Calculated properties

Within ωB97M-V//ωB97X-D3(BJ), the gas-phase dissociation MnCp(CO)2(NCMe)⁺ → MnCp(CO)2⁺ + MeCN (NCMe: acetonitrile) (remark: not checked against measurements; the double hybrid and the other functionals disagree; a ground state's spin is unsure) is found to have a D(0 K) of 1.65 eV.

Within PBEsol, Pt (space group Fm$\bar{3}$m) (in tension along [111], other stresses relaxed) (remark: sensitive to the electronic smearing) is found to have a true tensile stress at 1% strain of 1.95 GPa and a true tensile stress at 2.5% strain of 4.80 GPa.

the reaction SiH3CH3* → CH3* + SiH3* on Si-terminated NbSi2(10-12) precovered with 3.9 N(CH3)2 per nm² (1.53 nm² cell) was studied in harmonic transition-state theory on optB88-vdW//rev-vdW-DF2 (remark: the same calculation in rev-vdW-DF2 missed its lab check on clean surfaces' barriers; an adsorbed state may be short-lived; the surface itself rearranges; the layer rearranges into a higher form than its reference, and a lower one may exist), where its log10 of the forward rate constant in s⁻¹ at 200 °C equals -14.5, its log10 of the forward rate constant in s⁻¹ at 300 °C equals -10.3 and its log10 of the forward rate constant in s⁻¹ at 400 °C equals -7.3.

Within binary-encounter-Bethe (BEB) theory on G0W0 levels//ωB97X-D3(BJ), gaseous GaCl2(OH) (name: dichloro(hydroxo)gallium) (remark: not checked against measurements) is found to have a rate coefficient for ionization by electron impact (Maxwell–Boltzmann distribution, k_BT_e = 2 eV) of 1.4e-16 m³/s, a rate coefficient for ionization by electron impact (Maxwell–Boltzmann distribution, k_BT_e = 3 eV) of 1.6e-15 m³/s, a rate coefficient for ionization by electron impact (Maxwell–Boltzmann distribution, k_BT_e = 5 eV) of 1.2e-14 m³/s and a rate coefficient for ionization by electron impact (Maxwell–Boltzmann distribution, k_BT_e = 10 eV) of 7e-14 m³/s.

Sb_Bi in free-standing monolayer BiOCl was studied in rev-vdW-DF2, where its equilibrium charge state at midgap equals 0.00 e.

Er on C's site in Si2CN4 (space group Aea2) was studied in r²SCAN (remark: this charge state isn't settled), where its distance between Er and its nearest neighbor N in the 0 charge state equals 2.02 angstrom, its Δr(Er) from the lattice site, q = 0 equals 1.72 angstrom, its distance between Er and its nearest neighbor N in the -1 charge state equals 2.00 angstrom, its Δr(Er) from the lattice site, q = -1 equals 1.87 angstrom, its distance between Er and its nearest neighbor N in the -2 charge state equals 2.02 angstrom and its Δr(Er) from the lattice site, q = -2 equals 1.84 angstrom.

the dissociation of cyclo[C(CH$_3$)(SiH$_2$)CHCHCHCH]* into cyclo[C(CH$_3$)(SiH)CHCHCHCH]* and H* on Sc/Si-terminated ScSi(010) (c < a < b setting) was studied in optB88-vdW//rev-vdW-DF2 (remark: the same calculation in rev-vdW-DF2 missed its lab check), where its activation barrier relative to the adsorbed reactant equals 0.61 eV.

An ordered monolayer of the amine C10H6F17N (R-NH2 → RNH2*, R = 1H,1H,2H,2H-perfluorodecyl) on bare (001)-oriented monoclinic ZrO$_2$ surface (2.48 molecules per nm², 2 per cell) was studied in rev-vdW-DF2 (remark: this kind of calculation missed its lab check; includes a rearrangement of the surface), where its monolayer thickness d between the uppermost atoms of the uncoated substrate and of the molecules, neglecting H equals 10.3 angstrom.

Within PBEsol on HSE06 geometries, a Cl interstitial defect neighboring a substitutional Se impurity in diamond cubic Si (charge 0, spin 1/2, about Cs symmetry, nucleus: Si with 4 Si at 2.35 to 2.36 Å, 4.65 Å from the atom with the most spin, mean of 2 alike) (remark: probably depends on the cell's size; sensitive to the k-mesh) is found to have a Voronoi spin population of the atom of 0.004 electrons.

gaseous TiCpBr3 (name: tribromo(cyclopentadienyl)titanium) was studied in G0W0@ωB97X-D3(BJ)//ωB97X-D3(BJ) (remark: not checked against measurements), where its binding energy of occupied level 1 counted down from the HOMO, degenerate levels counted once equals 9.4 eV, its binding energy of occupied level 2 counted down from the HOMO, degenerate levels counted once equals 9.8 eV, its binding energy of occupied level 3 counted down from the HOMO, degenerate levels counted once equals 10.9 eV, its binding energy of occupied level 4 counted down from the HOMO, degenerate levels counted once equals 11.2 eV, its binding energy of occupied level 5 counted down from the HOMO, degenerate levels counted once equals 11.5 eV and its binding energy of occupied level 6 counted down from the HOMO, degenerate levels counted once equals 11.8 eV.

gaseous ZrMeF2 (name: difluoro(methyl)zirconium) was studied in binary-encounter-Bethe (BEB) theory on G0W0 levels//ωB97X-D3(BJ) (remark: not checked against measurements), where its electron-impact total ionization cross section (TICS) at 8 eV equals 0.0658 Å², its electron-impact total ionization cross section (TICS) at 10 eV equals 0.354 Å², its electron-impact total ionization cross section (TICS) at 12 eV equals 0.819 Å², its electron-impact total ionization cross section (TICS) at 15 eV equals 1.60 Å², its electron-impact total ionization cross section (TICS) at 20 eV equals 3.78 Å² and its electron-impact total ionization cross section (TICS) at 30 eV equals 6.79 Å².

Within r²SCAN, substitutional Co on Al sites at the Σ5 (310)[001] STGB in L1₂ Al$_3$Sc (0.95 solute atoms per nm²) (remark: not checked against measurements) is found to have an E$_{seg}$ (best site, relative to the matching site in bulk Al$_3$Sc, negative if bound) of -1.34 eV.

Within HSE06, interstitial Ti in BiSbTe3 (space group P2/m) (an ordered alloy) (remark: an unsure finite-size correction; a lower state may be missing; spin-orbit coupling matters here, and is left out; less sure for a partly filled d or f shell; a charge may not be stable; this method missed its lab check) is found to have a (2+/3+) level relative to the valence band maximum of 0.24 eV and a (2+/3+) level's depth below the conduction band minimum of 0.39 eV.

Within PBEsol, the band of the rock of CH3 bonded to C (mixed with the C-C stretch of CH3 bonded to C; the lower in wavenumber of 2 such; one mode per cell) at the reacting site before the step O-SiH2(NEt2)* + H2O → O-SiH2(OH)* + HNEt2 (earlier: SiH2(NEt2)2 binds at O-H and loses NEt2 as HNEt2) on amorphous InGaZnO4 with 6.9 OH per nm² (1.2 nm² cell) (remark: not checked against measurements; one small patch, and a learned potential made the glass) is found to have an infrared intensity I$_⊥$ (per cell, field perpendicular to the surface plane) of 0.5 km/mol.

Within r2SCAN+rVV10, the band of the Mo-C stretch of CH bonded to two C and Mo (mixed with the symmetric Mo-C stretch of CH bonded to two C and two Mo; one mode per cell) at the reacting site after the step C5H5* → C5H4* + H* (earlier: Cp is adsorbed alone) on bare (110)-oriented Mo (1.1 nm² cell) (remark: such values missed their lab check in r2SCAN+rVV10; the product may have lower forms) is found to have a harmonic wavenumber of 341 cm^-1 and a harmonic frequency ω of the deuterated analog (D for H) of 327 cm^-1.

Within rev-vdW-DF2 on r2SCAN+rVV10 geometries, the reaction Sr-O + NH3 → Sr-NH2 + H-O of one molecule with one Sr-O bond in SrTiO$_3$ in the amorphous state (at one 2.79 Å bond picked as typical, with the attacked Sr bonded to 8 O, and the leaving O to 3 Ti and 2 Sr at angles of 75°, 83°, 88° and 161° to the bond) (remark: not checked against measurements; a learned potential made the glass; other bonds change too; the search is unsure in glasses with a metal) is found to have an initial-state energy (molecule next to the bond) referenced to the free gas and the bare glass of 1.19 eV.

Within rev-vdW-DF2, an ordered monolayer of the phosphonic acid C8H19O3P (R-PO(OH)2 → RPO3H* + ½ H2, R = octyl) on Ti(0001) (clean surface) (3.37 molecules per nm², 1 per cell) (remark: this kind of calculation missed its lab check; r2SCAN+rVV10's magnetism here may be an artefact; such tilts were far too large; a packing that reacted further is lower, so the layer may not last; without spin, though the layer may be magnetic) is found to have a tail tilt angle θ from the surface normal of 50 deg.

Be at the Hf position in HfSiO$_4$ (space group I4$_1$/amd) was studied in r2SCAN with HSE06 band edges + a polaron self-interaction correction (remark: the host's gap may be too narrow; the carriers probably lie mostly on the host's atoms), where its (2-/-) level relative to the valence band maximum equals 1.99 eV and its (2-/-) level's depth below the conduction band minimum equals 5.25 eV.

Within r2SCAN+rVV10, the reaction HF(g) → HF(surface, split or whole) on reconstructed α-cristobalite SiO$_2$(101) bearing NH$_2$, after adsorption of 4.9 HF/nm² (1.63 nm² cell) (remark: not checked against measurements; the surface is metastable, as it has a lower form) is found to have a mean reaction energy between zero coverage and this coverage of -1.25 eV and an average ΔE of reaction over the coverage range from 3.7 per nm² to the present coverage of -1.31 eV.

one O atom on suspended 1H-MoS$_2$ monolayer with a closest-spaced top–bottom pair of S vacancies was studied in HSE06-D3(BJ) on r2SCAN+rVV10 geometries (remark: barely checked against measurements), where its binding energy at the most stable site (relative to the free atom, positive if bound) equals 6.88 eV, its relative energy at the most stable site, ½ O$_2$ reference equals -4.20 eV and its energy relative to an adatom on the pristine sheet, at its deepest site equals -3.67 eV.

the reaction H2O* → OH* + H* on Ru(10-15) precovered with 1.8 acac per nm² (1.69 nm² cell, acac: acetylacetonate) was studied in rev-vdW-DF2 (remark: this method missed its lab check on clean surfaces' barriers; the clean surface's cell may differ in width), where its ΔΔE_TS (covered − clean, each vs. gas phase) equals 0.19 eV.

Within binary-encounter-Bethe (BEB) theory on G0W0 levels//ωB97X-D3(BJ), gaseous HfCl3(OEt) (name: trichloro(ethoxo)hafnium) (remark: not checked against measurements) is found to have a rate coefficient for ionization by electron impact (Maxwell–Boltzmann distribution, k_BT_e = 2 eV) of 3.3e-16 m³/s, a rate coefficient for ionization by electron impact (Maxwell–Boltzmann distribution, k_BT_e = 3 eV) of 3.4e-15 m³/s, a rate coefficient for ionization by electron impact (Maxwell–Boltzmann distribution, k_BT_e = 5 eV) of 2.6e-14 m³/s and a rate coefficient for ionization by electron impact (Maxwell–Boltzmann distribution, k_BT_e = 10 eV) of 1.4e-13 m³/s.

An O atom (bonded to 1 Ga and 3 Zn; 3.29 Å from the defect) at interstitial H (charge +1; as a hydroxyl; nearest metals Ga at 2.4 Å, Ga at 2.5 Å, Zn at 2.8 Å, Zn at 2.8 Å and Ga at 3.0 Å) in amorphous gallium zinc oxide with an atomic Ga:Zn ratio of 1:1 was studied in r²SCAN (remark: such values missed their lab check; a learned potential made the glass), where its C_Q(¹⁷O) equals -1.29 MHz and its quadrupolar asymmetry parameter η$_Q$ equals 0.54.

a Si vacancy defect near the (111) Si/Si$_3$N$_4$ interface (0.7 Å into the Si from interface 1, at a site bonded to 1 N + 3 Si) was studied in HISS (remark: one site in one model; one charge is only metastable; a nearby site is lower; a lower state of another sort isn't counted; the same calculation in HSE06 missed its lab check), where its -1/-2 CTL with respect to the VBM of Si equals 1.70 eV.